Task: estimate the TPSS result for RbClF (space group I4/mmm).
Answer: mean electron mass 1.75 electron masses